DFT results

- cubic Cu (Fm-3m), Be substituting for Cu at an intrinsic stacking fault (ISF) on (111): r2SCAN meta-GGA shortest interatomic distance from Be at the site adjacent to the fault plane (closest site) 2.495 angstrom, net atomic charge of Be from Bader analysis, far from the fault 1.26 e, Be nearest-neighbour distance far from the fault plane 2.492 angstrom, relaxation volume at a bulk-like site far from the fault plane -2.8 Å³
- metal-insulator-metal stack of amorphous HfO<sub>2</sub> and amorphous SiO<sub>2</sub> with TiN(001) electrodes (oxygen excess of 1.7 nm⁻²), Ti atom (bonded to 1 O at 1.70 Å and 5 N at 2.13 to 2.47 Å; bonded to the added O; 0.3 Å outside the electrode's outer plane against the amorphous SiO2) at interstitial O (2.0 Å into the amorphous SiO2 from the electrode's outer plane) in a stack: r2SCAN ΔSCF (remark: atoms' shifts narrowly missed their lab check; one small model of the interface) Ti 2p chemical shift relative to the same atom in the absence of the defect 0.60 eV
- α-cristobalite SiO<sub>2</sub>(101) slab with a surface concentration of 4.9 F atoms per nm², ligand transfer F* + GeCl4 → Cl* + GeFCl3, which hands Cl to a top Si atom (originally bonded to 3 O and 1 F), surface unit cell of 1.63 nm²: r2SCAN+rVV10 (remark: not checked against measurements) adsorption energy E<sub>ads</sub> prior to reaction, with negative values for exothermic adsorption -0.39 eV, overall reaction energy, separated reactants to separated products 0.61 eV, reaction energy to the adsorbed products, referenced to the separated reactants, excluding desorption 0.32 eV, desorption energy of the gaseous reaction product 0.30 eV
- gaseous Pd(allyl)H⁺, doublet, rearranged, cation of: (allyl)hydridopalladium: ωB97X-D3(BJ) zero-point vibrational energy 2.233 eV
- Si, Zn<sub>Si</sub> center, overall spin moment 1 μB when the defect charge is -1, 0 μB when it is -2: HSE06 hybrid DFT (remark: the carrier changes its orbital on the way; this level is far from its measurements; such barriers missed their lab check, and real ones can be far lower) ΔE<sub>b</sub> for electron capture, q = -1 (classical, from potential energy curves along the configuration coordinate) 0.14 eV, nonradiative electron capture barrier in the Marcus approximation, charge state -1 before capture 0.21 eV, E<sub>b</sub> (Marcus), hole capture, q = -2 0.43 eV
- surface decomposition of PF<sub>3</sub>* to PF<sub>2</sub>* + F* on the Si termination of Mo<sub>3</sub>Si(110): harmonic transition-state theory on rev-vdW-DF2 (remark: this method missed its lab check on barriers) log10(k<sub>1</sub>/s⁻¹), forward step, T = 200 °C 3.9, log10(k<sub>1</sub>/s⁻¹), forward step, T = 300 °C 5.4, log10(k<sub>1</sub>/s⁻¹), forward step, T = 400 °C 6.5, log10 of the reverse rate coefficient in s⁻¹ per surface site at 300 °C, for unit coverages of the reacting species 3.9, log10 of the reactive sticking coefficient at 300 °C -0.1
- amorphous Ga2O3, Ga atom (with a share of the trapped electrons; neighbours O at 1.86, 1.90 and 1.98 Å; nearest metal Ga at 2.36 Å; 3.91 Å from the defect) at an O vacancy holding one H (charge -1; as H on metal; the missing O was bonded to 3 Ga; nearest metals Ga at 1.6 Å, Ga at 1.9 Å, Ga at 2.4 Å, Ga at 3.2 Å and Ga at 3.5 Å): r2SCAN meta-GGA (remark: such values missed their lab check; a learned potential made the glass; metals trap two of the electrons, and in HSE06 such forms are almost never as stable as charge +1) C_Q (e²qQ/h) of ⁷¹Ga 28.0 MHz, electric field gradient asymmetry parameter 0.70
- gas-phase dissociative ionization e⁻ + Rh(acac)(cod) → Rh(cod) + acac⁺ (rearranged) + 2 e⁻, acac: acetylacetonato, cod: 1,5-cyclooctadiene: B2GP-PLYP-D3(BJ)//ωB97X-D3(BJ) (remark: not checked against measurements) thermochemical threshold E<sub>th</sub>(0 K) 12.83 eV
- unsupported 6-cation-layer (001) slab cleaved from ferroelectric o-HfO<sub>2</sub> (Pca21), polar axis [001], 2 × (O → NH) per side per 26 Å², surfaces named by the polarization before relaxation: HSE06 on r2SCAN+rVV10 geometries (remark: not checked against measurements; the film left that phase as it relaxed, and what it became depends on the search; sensitive to the arrangement of H; the k-mesh can miss a band edge) surface ionization energy at the positive end of the polarization 5.44 eV, VBM depth below the vacuum level of the negative polar face 5.44 eV, E<sub>ea</sub> (positively polarised face) 1.13 eV, P− surface electron affinity 1.13 eV, calculated E<sub>gap</sub> (counting any surface states) 4.31 eV
- cubic Mo (Im-3m), Ar<sub>i</sub> center, preferred site, Ar with 4 neighboring Mo, referenced to gas-phase Ar: r2SCAN+rVV10 on rescaled r2SCAN geometries (remark: not checked against measurements) dissolution energy neglecting zero-point vibrations 12.80 eV, energy of dissolution (r2SCAN ZPVE included) 12.87 eV
- a-HfO<sub>2</sub>-coated a-SiO<sub>2</sub>, Hf atom (bonded to 6 O at 1.95 to 2.36 Å and 1 F at 2.09 Å; bonded to the added F; 1.4 Å into the amorphous HfO2 from the interface) at an O vacancy with added F (charge -1; 1.6 Å into the amorphous HfO2 from the interface) in a stack: r2SCAN ΔSCF on HSE06 geometries (remark: atoms' shifts narrowly missed their lab check; one small model of the interface; includes a wider rearrangement of the stack; atoms move off their sites; the frozen core made Hf's shifts 21% too large in test molecules) Hf 4f chemical shift relative to the same atom in the absence of the defect 0.03 eV
- TiSi2 (Fddd), free-standing 0.44 nm diameter [010] nanowire, with a the shortest axis and c the longest, 9 atoms per repeat, as Ti3Si6: r2SCAN meta-GGA (remark: this method missed its lab check on elements' work functions; partly reconstructed from the ideal cut; magnetic here, unlike the bulk, perhaps spuriously; counted from a Fermi level inside its gap) electron work function 4.47 eV
- Cl on O's site in amorphous In-Ga oxide (In:Ga = 1:1), at an O site originally bonded to Ga at 1.84 Å, Ga at 1.84 Å, In at 2.18 Å: HSE06 (relaxed in HSE06) (remark: a learned potential made the glass; not checked against measurements; one site in one model) reaction energy ΔE for V_O (charge 0) + ½Cl<sub>2</sub> → filled site (charge +1) with E<sub>F</sub> at the conduction band minimum (negative if favourable) -1.76 eV, reaction energy ΔE for V_O (charge +2) + ½Cl<sub>2</sub> → filled site (charge +1) with E<sub>F</sub> at the conduction band minimum (negative if favourable) -1.53 eV
- the aqueous cleavage of the Si-O bond of SiF3-OSi(OH)3 (a cluster model of SiO2) by HO2⁻ (keeping its O-O bond), 3 further explicit waters, etchant at 1 mol/L, associative path: LC-ωPBE-D3(BJ)/SMD//B3LYP-D4 (remark: this method missed its lab check) G(reactant complex) − G(separated reactants) at 25 °C -13.3 kJ/mol, free energy of the Si–O bond-forming transition state TS1 relative to the isolated reactants at 25 °C -9.6 kJ/mol, free energy of intermediate 1 (adduct) at 25 °C with respect to the separated reactants -16.8 kJ/mol, ΔG of the second intermediate vs. separated reactants (adduct, 25 °C) -65.4 kJ/mol, Gibbs free energy of TS3 (Si-O bond formation) relative to the separated reactants at 25 °C -39.4 kJ/mol, relative Gibbs energy of intermediate 3 (adduct, 25 °C, separated reactants = 0) -50.8 kJ/mol
- the gas-phase dissociative electron attachment e⁻ + SnH3Et → SnH2Et⁻ + H: CCSD(T)//ωB97X-D3(BJ) (remark: not checked against measurements) thermochemical threshold E<sub>th</sub>(0 K) 1.44 eV
- Ti atom occupying an Ru site in amorphous Ru<sub>70</sub>Ta<sub>30</sub>, sample mean, one value per site: r2SCAN meta-GGA (remark: not checked against measurements; a learned potential made the glass) substitution energy with bulk Ti and bulk Ru as reference states -0.65 eV